Computed values

We ran r2SCAN+rVV10 on a film of tetragonal ZnSnAs₂(110) on tetragonal InGaP₂(100) [zincblende (110)] and found that its work of separation is 1.74 J/m^2, its shortest interatomic distance across the interface is 2.32 Å and its dipole at the interface is -0.21 eV. We ran r2SCAN+rVV10 on a film of orthorhombic NiSi(111) on cubic ZrO₂(111) (remark: this method failed a lab check: work of separation) and found that its work of separation is 1.43 J/m^2. When Cmcm InI(010) on I4/mmm Ca4Sb2O(001) is calculated with r2SCAN+rVV10, the work of separation is 0.60 J/m^2, the shortest interatomic distance across the interface is 3.15 Å and the interfacial dipole energy is 0.11 eV. When Na(110) on HfO2(001) (baddeleyite structure) is calculated with r2SCAN+rVV10 (remark: this method failed a lab check: a work of adhesion's change between two substrates), the work of separation is 0.90 J/m^2, the work of adhesion (limited to the metal's work of cohesion) is 0.53 J/m^2 and the contact angle is 0 °. We ran r2SCAN+rVV10 on a film of tetragonal HgCdTe₂(100) [zincblende (110)] on monoclinic V₂O₅(001) and found that its work of separation is 0.48 J/m^2, its shortest interatomic distance across the interface is 2.33 Å and its interfacial dipole energy is -2.14 eV. When a film of GdFeO3-type SrRuO₃(010) on cubic ZrIr₃(100) is calculated with r2SCAN+rVV10, the work of separation is 4.43 J/m^2, the shortest interatomic distance across the interface is 1.96 Å and the work function of the film minus that of the substrate is 0.07 eV. When a film of hexagonal Ti₂InN(0001) on tetragonal BaTe₃(100) is calculated with r2SCAN+rVV10 (remark: this method failed a lab check: work of separation), the work of separation is 2.99 J/m^2. We ran r2SCAN+rVV10 on scheelite-structured BaWO₄(101) with a CuPd(110) overlayer (remark: this method failed a lab check: a work of adhesion's change between two substrates) and found that its work of separation is 0.63 J/m^2, its work of adhesion (limited to the metal's work of cohesion) is 0.63 J/m^2 and its contact angle is 133 °. We ran r2SCAN+rVV10 on a film of t-HfO₂(101) on rhombohedral B₆As(011̄2) and found that its work of separation is 2.19 J/m^2, its shortest interatomic distance across the interface is 1.44 Å and its interfacial dipole energy is -0.91 eV. When Cmme Pb2OClF(010) on P-4m2 InGaAs2(001) [zincblende (100)] is calculated with r2SCAN+rVV10, the work of separation is 0.44 J/m^2, the shortest interatomic distance across the interface is 2.45 Å and the interfacial dipole energy is -0.41 eV. We ran r2SCAN+rVV10 on a film of tetragonal CuAlSe₂(110) on tetragonal AlInP₂(112) [zincblende (110)], lattice match 2 and found that its work of separation is 1.54 J/m^2, its shortest interatomic distance across the interface is 2.22 Å and its dipole at the interface is 0.21 eV. When MoN-terminated δ-MoN-structured MoN(112̄0) with a Re(0001) overlayer is calculated with r2SCAN+rVV10, the work of separation is 4.38 J/m^2, the work of adhesion (limited to the metal's work of cohesion) is 4.38 J/m^2, the contact angle is 69 ° and the interfacial distance is 1.99 Å. When a film of orthorhombic Cu₂SnTe₃(010) on orthorhombic Pd₃Te₂(010) is calculated with r2SCAN+rVV10, the work of separation is 0.91 J/m^2, the shortest interatomic distance across the interface is 2.62 Å and the work function of the film minus that of the substrate is -0.35 eV. When a film of Cu3Au-type VIr₃(100) on cubic CdS(100) is calculated with r2SCAN+rVV10 (remark: this method failed a lab check: work of separation), the work of separation is 3.05 J/m^2. When a film of hexagonal YSi₂(101̄0) on orthorhombic PrScO₃(101) is calculated with r2SCAN+rVV10 (remark: this method failed a lab check: work of separation), the work of separation is 1.78 J/m^2. We ran r2SCAN+rVV10 on R-3m CdCN2(11-20) on Pnma CaSnO3(001) and found that its work of separation is 1.32 J/m^2, its shortest interatomic distance across the interface is 2.07 Å and its interfacial dipole energy is -0.79 eV. We ran r2SCAN+rVV10 on P63/mmc La(0001) on F-43m GaP(111)B (remark: this method failed a lab check: work of separation) and found that its work of separation is 2.79 J/m^2. When a film of orthorhombic GeS(100) on monoclinic MgV₂O₆(101̄) is calculated with r2SCAN+rVV10, the work of separation is 0.45 J/m^2, the shortest interatomic distance across the interface is 2.76 Å and the interfacial dipole energy is -0.35 eV. When a film of tetragonal SrGa₄(101) on hexagonal MnBi(101̄0) is calculated with r2SCAN+rVV10, the work of separation is 1.39 J/m^2, the shortest interatomic distance across the interface is 2.69 Å and the work function of the film minus that of the substrate is -0.16 eV. We ran r2SCAN+rVV10 on a film of bct In(101) on rhombohedral Bi(0001) and found that its work of separation is 0.60 J/m^2, its shortest interatomic distance across the interface is 3.15 Å and its work function of the film minus that of the substrate is -0.14 eV. When Fm-3m Pt(111) on Pm-3m Po(100) is calculated with r2SCAN+rVV10, the work of separation is 2.11 J/m^2, the shortest interatomic distance across the interface is 2.71 Å and the work function of the film minus that of the substrate is 1.23 eV. We ran r2SCAN+rVV10 on a film of tetragonal Mo₂N(101) on layered LiNbO₂(0001) (remark: this method failed a lab check: work of separation) and found that its work of separation is 1.55 J/m^2. We ran r2SCAN+rVV10 on R-3m Ba2NF(0001) on P-3m1 La2O3(0001) and found that its work of separation is 0.92 J/m^2, its shortest interatomic distance across the interface is 2.36 Å and its interfacial dipole energy is 0.07 eV. When Re(0001) on ZrO2(001) (baddeleyite structure) is calculated with r2SCAN+rVV10 (remark: this method failed a lab check: a work of adhesion's change between two substrates), the work of separation is 1.87 J/m^2, the work of adhesion (limited to the metal's work of cohesion) is 1.87 J/m^2 and the contact angle is 115 °. We ran r2SCAN+rVV10 on a film of rhombohedral Al₄C₃(0001) on orthorhombic Bi₂TeO₅(100) and found that its work of separation is 0.87 J/m^2, its shortest interatomic distance across the interface is 1.96 Å and its interfacial dipole energy is 0.49 eV. When a film of orthorhombic BaAg₂(011) on tetragonal Zr₃GeO₈(101) is calculated with r2SCAN+rVV10 (remark: this method failed a lab check: work of separation), the work of separation is 1.70 J/m^2. We ran r2SCAN+rVV10 on a film of cubic CaO(100) on orthorhombic ZnGeN₂(010) and found that its work of separation is 0.94 J/m^2, its shortest interatomic distance across the interface is 1.83 Å and its interfacial dipole energy is -1.93 eV. When I4/mmm In(101) on P4/nmm LaCuOSe(100) is calculated with r2SCAN+rVV10 (remark: this method failed a lab check: work of separation), the work of separation is 0.76 J/m^2. We ran r2SCAN+rVV10 on Ti(0001) on HfSi(210) (FeB structure) (remark: this method failed its lab check) and found that its work of separation is 3.69 J/m^2, its work of adhesion (limited to the metal's work of cohesion) is 3.69 J/m^2 and its contact angle is 58 °. We ran r2SCAN+rVV10 on P42/mnm IrO2(110) on Fm-3m HoAs(100) and found that its work of separation is 2.46 J/m^2, its shortest interatomic distance across the interface is 2.16 Å and its work function of the film minus that of the substrate is 2.05 eV. When a film of hexagonal BeO(112̄0) on rhombohedral CaCN₂(112̄0) is calculated with r2SCAN+rVV10, the work of separation is 0.77 J/m^2, the shortest interatomic distance across the interface is 1.81 Å and the interfacial dipole energy is 0.78 eV. We ran r2SCAN+rVV10 on a film of cubic MgPd(110) on M'-type GdTaO₄(010) (remark: this method failed a lab check: work of separation) and found that its work of separation is 0.86 J/m^2.